When thallium gallium aluminum arsenide (TlGaAl3As5) (Imm2, no. 44) is calculated with DFT-PBEsol, the directional harmonic mean hole mass ⟨1/mh*⟩⁻¹ is 0.109 m₀, the GH is 35.04 GPa, the Young's modulus (Voigt–Reuss–Hill average) is 89.25 GPa, the Poisson's ratio from the Hill-averaged bulk and shear moduli is 0.274 and the polycrystalline longitudinal sound velocity is 4.729 km s⁻¹. When Ca4BiSeSI (I-4m2, no. 119) is calculated with DFT-PBEsol (remark: doubtful), the directional harmonic mean hole mass ⟨1/mh*⟩⁻¹ is 0.369 m₀. When BaCdH2O2At2 (Cm, no. 8) is calculated with rMGGAC (remark: doubtful), the directional harmonic mean hole mass ⟨1/mh*⟩⁻¹ is 1.277 m₀. We ran DFT (LDA) on ordered Sc0.5In0.25Al0.25N (Pm, no. 6) (remark: doubtful) and found that its directional harmonic mean hole mass ⟨1/mh*⟩⁻¹ is 1.093 m₀. We ran DFT-PBEsol on ordered In0.2Ga0.8Sb0.4P0.6 (Cm, no. 8) and found that its directional harmonic mean hole mass ⟨1/mh*⟩⁻¹ is 0.083 m₀, its GH is 38.31 GPa, its Young's modulus (Voigt–Reuss–Hill average) is 96.11 GPa, its ω_max(Γ) of the simulation cell is 354.5 1/cm, its energy relative to the composition-weighted average of InGa4Sb5 and InGa4P5 in their Imm2 forms is 39.84 meV per atom and its Poisson's ratio from the Hill-averaged bulk and shear moduli is 0.255. When lanthanum yttrium thallium telluride (LaYTl2Te4) (P2/m, no. 10) is calculated with BEEF-vdW, the directional harmonic mean hole mass ⟨1/mh*⟩⁻¹ is 0.298 m₀. When MgGa2Se4 (P-42m) is calculated with MS2, the directional harmonic mean hole mass ⟨1/mh*⟩⁻¹ is 0.858 m₀. When Pb3SnS3Se (R3m, no. 160) is calculated with mBJ, the directional harmonic mean hole mass ⟨1/mh*⟩⁻¹ is 0.155 m₀. When GaAlTeSSe (P1, no. 1) is calculated with SCAN+rVV10, the directional harmonic mean hole mass ⟨1/mh*⟩⁻¹ is 0.826 m₀. We ran DFT-PBEsol on MgCdHgS3 (Cm) and found that its directional harmonic mean hole mass ⟨1/mh*⟩⁻¹ is 0.339 m₀, its GH is 16.99 GPa, its Young's modulus (Voigt–Reuss–Hill average) is 46.54 GPa, its Poisson's ratio from the Hill-averaged bulk and shear moduli is 0.369 and its polycrystalline longitudinal sound velocity is 4.063 km s⁻¹. We ran LMBJ on platinum silver sulfide (Pt2AgS3) (P-3m1, no. 164) and found that its directional harmonic mean hole mass ⟨1/mh*⟩⁻¹ is 0.876 m₀. We ran r²SCAN+rVV10 on cadmium zinc sulfide (Cd6ZnS7) (R3m, no. 160) and found that its directional harmonic mean hole mass ⟨1/mh*⟩⁻¹ is 0.384 m₀.